Calculated properties

CrMn3Ge in No. 8 by r²SCAN => maximum ρλ over the transport axes 28.9 ×10⁻¹⁶ Ω m²